First-principles data

With PBEsol, we obtain for the band of the C-H stretch of CH2 bonded to C and N (the 2nd highest in wavenumber of 3 such; one mode per cell) at the reacting site after the step O-H* + SiMe3(NC4H8) → O-SiMe2(NC4H8)* + CH4 on SiO2(101) (α-cristobalite, 4.9 single silanols/nm²) (1.6 nm² cell) (remark: such values missed their lab check in r2SCAN+rVV10; the product may have lower forms) a vibrational frequency in the harmonic approximation of 3009 cm^-1.